Simulation summary

Crystal  Symmetry  Case  Theory  Remark  Result  expt.
Al3As5GaIn  Cm  (010) face, slab thickness = 4.1 Å  HSE06 hybrid DFT  -  electron affinity 3.43 eV  -
PbSnS2  P-1  neutral Pb vacancy, 32-atom cell  DFT-LDA  doubtful: the cells may differ in a second way, such as a distortion that only some of them made, so their differences needn't come from the stated change  computed widest gap near the Fermi level 0.219 eV; computed gap between filled and empty levels 0.219 eV  undoped PbSnS2 (Pnma): optical gap = 1.05 eV
ordered Pt2Ge0.5Si0.5  P4/mmm  indium on the germanium site, 1-in-4 replacement  GGA-PBEsol  -  density of states within about 0.4 eV of the Fermi level 0.289 states/eV per atom  -
Ca2Ge3MnNi4  C222  strontium on the calcium site, 1-in-6 replacement  GGA-PBEsol  not the ground state  density of states within about 0.4 eV of the Fermi level 0.709 states/eV per atom; spin polarisation near the Fermi level -4.24 %; net spin moment of the cell 10.81 μB; largest spin moment on one atom 3.345 μB  -
Ni2Si2Zr  I4/mmm  titanium on the zirconium site, 1-in-5 replacement  r2SCAN meta-GGA  -  lattice constant a 3.722 Å; lattice constant c 9.681 Å; mean distance from the doped site to its 16 nearest neighbours 2.955 Å; change in volume per atom -1.090 %  -
L12 Ir3Ti  -  -  PBEsol+SOC  -  density of states within about 0.4 eV of the Fermi level 0.702 states/eV per atom  -
AlAsIn5P5  Pm  -  HSE06 hybrid DFT  -  computed widest gap near the Fermi level 1.468 eV; computed gap between filled and empty levels 1.468 eV  -
Re5Ta2  C2/m  -  GGA-PBEsol  -  energy of formation -0.03 eV/atom  -
HgMg2Te5Zn2  Imm2  (100) face, slab thickness = 6.7 Å  SOGGA  -  electron affinity 3.56 eV  -
Bi2SbTe  R-3m  (10-10) face, slab thickness = 4.0 Å  HSE06 hybrid DFT  doubtful: it includes the strain energy of another functional's geometry  surface energy 0.33 J/m2  -
F7SrTa  P21/m  (010) face, slab thickness = 10.8 Å  DFT-LDA  -  electron affinity 4.42 eV  -
Ge2Si5C  Cm  Sn substituting for Si (site 4 of 5), 1 in 30  GFN1-xTB (tight binding)  -  density of states within about 0.4 eV of the Fermi level 0.234 states/eV per atom  -
Ag3Ga8Y3  C2/m  calcium on the yttrium site (17-fold site), 1-in-6 replacement  HSE06 hybrid DFT  -  substitution energy 0.48 eV  -
Cd3Mg2S2Se3  Cm  (010) face, slab thickness = 6.3 Å  MS-B86bl  -  electron affinity 3.37 eV  -
MoNb6  C2/m  -  HSE06 hybrid DFT  -  computed band gap 0.00 eV  -
GaS8Ti4  F-43m  -  MS-B86bl  -  density of states within about 0.4 eV of the Fermi level 0.627 states/eV per atom  -
Br2Ca3Cu2O4  I4/mmm  neutral native calcium interstitial, relative to the pure elements, supercell of 33 atoms  HSE06+D3(BJ)  doubtful: it includes the strain energy of another functional's geometry  defect formation energy -1.16 eV  -
Hf4Zr2GaSb2  Amm2  -  GGA-PBEsol  -  longitudinal speed of sound in a polycrystal 4.494 km/s; transverse speed of sound in a polycrystal 2.487 km/s; elastic Debye temperature 299.9 K  -
Cl3IO8Rb4  Imm2  -  GGA-PBEsol  -  energy of formation -0.83 eV/atom  -
CuRhTi6  I4/mmm  (100) face, slab thickness = 4.3 Å  r2SCAN meta-GGA  -  mean distance to the nearest neighbour 2.518 Å; distance between the film's outermost nuclei 2.192 Å; shortest distance between two atoms 2.423 Å  -
BCNb  P-6m2  -  MS2  doubtful: it includes the strain energy of another functional's geometry  energy of formation -0.20 eV/atom  -
Al5CuZr2  Pbam  tantalum on the zirconium site, 1-in-8 replacement  GGA-PBEsol  -  substitution energy 1.09 eV  -
AlHf2  P63/mmc  -  GGA-PBEsol  -  elastic constant C33 225.8 GPa; elastic constant C44 65.89 GPa; highest zone-centre vibration of the computed cell 306.0 cm⁻¹; Poisson's ratio (Hill average) 0.273; longitudinal speed of sound in a polycrystal 4.303 km/s; transverse speed of sound in a polycrystal 2.406 km/s  -
Ge4HfLa2Pt3  C222  antimony on the germanium site (site 1 of 3), 1-in-12 replacement  r2SCAN+SOC  doubtful: it includes the strain energy of another functional's geometry  substitution energy 0.59 eV  -